DFT results

Ga24Au9La4 (C2/m, monoclinic) / PBEsol / density: 9.54 g/cm³ / energy above competing phases: 57 meV/atom / states at Fermi level: 0.38 per eV per atom
WTl2O6 (P4_2/mnm, tetragonal) / r2SCAN / density: 9.51 g/cm³ / cohesive energy: 4.63 eV/atom
CdIn2GeN4 (Pmn21) / r2SCAN+rVV10 / density: 6.87 g/cm³ / energy above competing phases: -3 meV/atom / cohesive energy: 3.89 eV/atom
Ti8O15 (C2/m, monoclinic) / r2SCAN / density: 3.94 g/cm³ / energy above competing phases: 99 meV/atom / cohesive energy: 6.68 eV/atom
NiMgGe2O6 (C2/c, monoclinic) / r2SCAN / density: 5.00 g/cm³ / energy above competing phases: 16 meV/atom / cohesive energy: 5.08 eV/atom
ScTe2 (P-3m1, trigonal) / rVV10 / density: 5.33 g/cm³ / energy above competing phases: 119 meV/atom / states at Fermi level: 0.69 per eV per atom
Ti24CsO6N21 (P-31m, trigonal) / r2SCAN / density: 4.93 g/cm³ / energy above competing phases: 5 meV/atom / cohesive energy: 6.60 eV/atom / states at Fermi level: 0.36 per eV per atom
Al3Au3Co2 (P4/mmm, tetragonal) / r2SCAN / density: 11.64 g/cm³ / energy above competing phases: 27 meV/atom / cohesive energy: 4.18 eV/atom / states at Fermi level: 0.28 per eV per atom
AlTi15O32 (Cmmm) / r2SCAN+U / density: 4.19 g/cm³ / energy above competing phases: 29 meV/atom / states at Fermi level: 0.11 per eV per atom
Sn11Co7NiSb2Te11 (P-1, triclinic) / r2SCAN / density: 7.41 g/cm³ / cohesive energy: 3.37 eV/atom / states at Fermi level: 0.268 per eV per atom
Pb16HTe16 (I4mm, tetragonal), non-spin-polarized / r2SCAN / density: 7.86 g/cm³ / cohesive energy: 2.98 eV/atom / states at Fermi level: 0.04 per eV per atom
HfErN2 (Fd-3m, cubic) / r2SCAN / density: 12.34 g/cm³ / energy above competing phases: -13 meV/atom / states at Fermi level: 0.20 per eV per atom
GaNi4GeSi2 (Pm, monoclinic) / r2SCAN+rVV10 / density: 7.25 g/cm³ / energy above competing phases: 38 meV/atom / cohesive energy: 4.95 eV/atom / states at Fermi level: 0.24 per eV per atom
Hf2ZrTa4N8 (P2/m) / PBEsol / density: 12.49 g/cm³ / energy above competing phases: 56 meV/atom / states at Fermi level: 0.07 per eV per atom
monoclinic WO3 (P21/c) / r2SCAN+U / density: 7.21 g/cm³ / energy above competing phases: -57 meV/atom [measured: density = 7.2 g/cm³ (monoclinic)]
Zn3Pt12Y (Im-3m, cubic) / r2SCAN / density: 17.69 g/cm³ / energy above competing phases: 8 meV/atom / cohesive energy: 5.32 eV/atom / states at Fermi level: 0.75 per eV per atom
TiHgO3 (C2/m, monoclinic) / r2SCAN / density: 7.44 g/cm³ / cohesive energy: 4.88 eV/atom
HfCa2GeO6 (P2_1/c, monoclinic) / r2SCAN / density: 6.16 g/cm³ / energy above competing phases: 28 meV/atom / cohesive energy: 6.22 eV/atom
Sc4MnMgTe8 (F-43m, cubic) / r2SCAN / density: 4.84 g/cm³ / energy above competing phases: 6 meV/atom / cohesive energy: 4.06 eV/atom
NdScO3 (Pnma) / r2SCAN / density: 6.08 g/cm³ / energy above competing phases: -47 meV/atom [measured: density = 6.122 g/cm³ (perovskite, from unit-cell volume)]
KBa2YC4N8 (P422, tetragonal) / r2SCAN / density: 4.01 g/cm³ / energy above competing phases: 78 meV/atom / cohesive energy: 5.70 eV/atom
N2H8CsAgZn4F12 (Pm, monoclinic) / r2SCAN / density: 4.62 g/cm³ / energy above competing phases: 29 meV/atom / cohesive energy: 3.51 eV/atom
Ni3Ca2O8 (R-3m, rhombohedral) / r2SCAN+U+rVV10 / density: 4.44 g/cm³ / energy above competing phases: 70 meV/atom
MgBe2F6 (C2/c) / r2SCAN / density: 2.33 g/cm³ / energy above competing phases: 60 meV/atom / cohesive energy: 5.17 eV/atom